DFT results

| Compound | Space group | Case | Method | Remark | Result | experimental value |
|---|---|---|---|---|---|---|
| Pt3Zn3AlSn | Amm2, No. 38 | at 12 GPa | DFT (PBE) | - | longest Pt–neighbour distance in the first coordination sphere 2.975 Å; relative volume change -7.284 % | - |
| Fe2Co4ZnSi | R-3m | - | PET-OMat-S (machine-learned potential) | - | bulk elastic modulus 203 GPa | - |
| MnCo | P4/mmm | -3% biaxial strain in the (110) plane | DFT (PBEsol) | - | lattice constant a 2.414 Å; c lattice constant 3.365 Å; ρ 9.663 g/cc; average distance from each atom to its closest neighbor 2.360 Å; shortest Co–X distance (X in the first shell) 2.360 Å; longest Co–neighbour distance in the first coordination sphere 2.433 Å | - |
| ZrSi7C8 | P3m1 | - | GFN1-xTB (tight binding) | - | volume 12.0 A^3/atom | - |
| Pb2HfTiO6 | I4/m | -3% uniaxial strain along [100] | DFT (PBE) | - | volume 13.1 A^3/atom | - |
| rhombohedral In2O3 | - | - | GLLB-SC | - | me* 0.23 mₑ | In2O3 (cubic, Ia-3): electron mass = 0.3 m_e |
| ordered Hg0.5Cd0.5S0.75Se0.25 | P3m1, No. 156 | biaxial ε∥ = -1.5%, (11-20) plane | r2SCAN meta-GGA | - | (11-20) out-of-plane strain 1.790 % | - |
| antifluorite K2SnCl6 | - | biaxial ε∥ = +0.75%, (001) plane | HSE06 hybrid DFT | - | calculated smallest valence-to-conduction band gap at the same k-point 3.768 eV | - |
| ordered W0.5Mo0.5Te2 | P-6m2, No. 187 | biaxial ε∥ = -0.75%, (0001) plane | rev-vdW-DF2 | without LO-TO splitting | highest-frequency Γ mode without LO–TO splitting 284 cm⁻¹ | - |
| LaYTa2O8 | P2, No. 3 | - | r2SCAN meta-GGA | doubtful: it includes the strain energy of another functional's geometry | ΔEf -3.57 eV/atom | - |
| Na5ClBr4 | I4/mmm | - | PBEsol+D3 | - | ΔEf -1.92 eV/atom | - |
| Ba3Mo2O7 | I4/mmm | - | DFT (PBEsol) | - | density of electronic states g(E) within roughly 0.4 eV on either side of the Fermi level 0.370 states/eV per atom | - |
| AgLuS2 | R-3m | on the lattice of KLuS2 | vdW-DF | - | me* 0.21 mₑ | - |
| TiVO4 | Cmmm, No. 65 | [010] axis strained by -3%, remaining dimensions unchanged | DFT (PBE) | doubtful | energy difference ΔE with respect to the unstrained lattice 14.14 meV per atom | - |
| diaspore-type HGaO2 | - | uniaxially strained by +0.75% along [010] | MACE-MPA-0 (machine-learned potential) | - | energy difference ΔE with respect to the unstrained lattice 0.343 meV per atom; uniaxial tensile stress (negative in compression) 1.709 GPa | - |
| LaScNb2O8 | I-4, No. 82 | - | mBJ | - | hole effective mass mh* harmonically averaged over directions 2.019 mₑ | - |